Calculated properties

rhombohedral Cu3 K2 P2 Rb1 (No. 166) was studied in PBEsol, where its formation energy equals -0.31 eV/atom.